Crystal & Space group & Case & Theory & Result \\
\hline
(0 1 0)-oriented ZnVSF5 surface & P-1, triclinic & half a plane of V termination above 3 F & r2SCAN & outer atoms move out from slab middle (V) -1.40 Å \\
MgCu2 & Fd-3m & (100) surface, ending in half a plane of Mg over 2 Cu & r2SCAN & outer atoms move out from slab middle (Mg) -0.22 Å \\
(0 0 1)-oriented Y2Ru2Si2C surface & C2/m, monoclinic & half a plane of C termination above Y & r2SCAN & outer atoms move out from slab middle (C) -0.26 Å \\
(1 0 0)-oriented lithium dihydrogen arsenate surface & Pna21, orthorhombic & H (out of LiH2) termination above O, O, As, 2 O, LiH2, LiH (out of LiH2) and O & r2SCAN & outer atoms move out from slab middle (H) -0.01 Å \\
(1 0 2)-oriented LaZnSbO surface & P4/nmm, tetragonal & ZnO termination above Sb & r2SCAN & outer atoms move out from slab middle (Zn) -0.37 Å; outer atoms move out from slab middle (O) -0.23 Å \\
lecontite (NH4NaSO4·2H2O) & - & (1 0 1) face, H (out of H5NaO2) termination above H (out of HO), N, H, H2O, O (out of HO), H4NaO2 (out of H5NaO2) and O & r2SCAN+rVV10 & outer atoms move out from slab middle (H) -0.11 Å \\
Pr2SiO4(CN2) & P-1, triclinic & (0 1 0) face, N termination above O & r2SCAN & outer atoms move out from slab middle (N) -0.35 Å \\
(1 0 0)-oriented MgTiCo4 surface & F-43m, cubic & half a plane of Mg termination above 2 Co & r2SCAN & outer atoms move out from slab middle (Mg) 0.02 Å \\